DFT results

InGaScAlO6 (space group Cm) / DFT-PBEsol / lattice parameter a: 12.85 Å / cell length b: 3.169 Å / unit-cell edge length c: 5.927 Å / mass density: 4.957 g/cm^3 / average nearest-neighbour interatomic distance: 1.867 Å / lattice parameter β (conventional cell): 101.9 degrees
Ti$_{2}$HfCN$_{2}$ (space group #156) / DFT-r2SCAN / average DOS within approximately ±0.2 eV of the Fermi level: 0.343 states/eV per atom
SiGe (space group #194) / DFT-PBEsol / mass density: 4.756 g/cm^3 / average nearest-neighbour interatomic distance: 2.601 Å / lattice parameter a: 3.712 Å / unit-cell edge length c: 5.894 Å / minimum nearest-neighbour distance for Si: 2.601 Å
Cr3GeC (space group Cmcm) / DFT-PBE / magnetization M: 0.00 μB per atom
Ge2SeTe (space group R-3m) / DFT-PBEsol / volume: 23.4 Å³ per atom
PbGe3Se4 (space group Pm), +1.5% biaxial strain in the (001) plane / rev-vdW-DF2 / calculated band gap E$_{g}$: 0.76 eV
TiTaCo$_{6}$ (space group #123), +1.2% uniaxial strain along [100] / DFT-PBEsol / average DOS within approximately ±0.2 eV of the Fermi level: 1.065 states/eV per atom
AgLiZnS$_{2}$ (space group #119) / DFT-r2SCAN (remark: doubtful) / reciprocal of the direction-averaged inverse hole effective mass: 0.529 m0
PbGeP2 (space group P3m1) / PBE+D3(BJ) / formation enthalpy: 0.13 eV atom⁻¹
K$_{2}$TaNbO$_{6}$ (space group #160) / DFT-HSE06 / calculated band gap E$_{g}$: 3.59 eV [expt.: KTa0.5Nb0.5O3 (alloy): band gap 3.6 eV]
Sn$_{2}$O$_{3}$H$_{2}$ (space group #148) / r2SCAN+D3(BJ) / mass density: 5.260 g/cm^3 / average nearest-neighbour interatomic distance: 1.806 Å / lattice parameter a: 9.113 Å / unit-cell edge length c: 15.14 Å
MgCoO$_{2}$ (space group #156) / rigid-ion Morse (force field) (remark: not the ground state) / polycrystalline shear modulus in the Voigt-Reuss-Hill approximation: 31.41 GPa / isotropic Young's modulus in the Voigt–Reuss–Hill (VRH) scheme: 86.51 GPa / C$_{11}$: 170.6 GPa / C$_{12}$: 111.3 GPa / C$_{13}$: 98.68 GPa / C$_{33}$: 124.0 GPa
TiNbAlC (space group #164) / DFT (LDA) / formation enthalpy: -0.70 eV atom⁻¹
MgZnO$_{2}$ (space group #156) / DFT-PBE / formation enthalpy: -2.05 eV atom⁻¹
Ti$_{6}$Co$_{3}$Al$_{7}$ (space group #25), at 15 GPa / WC / magnetization M: 0.00 μB per atom
CaMg$_{2}$As$_{2}$ (space group #164), +1.6% biaxial strain in the (0001) plane, other dimensions held / PET-OMat-S+D3(BJ) (machine-learned potential) / frequency of the lowest Γ-point optical mode (negative values denote imaginary frequencies): 109.2 1/cm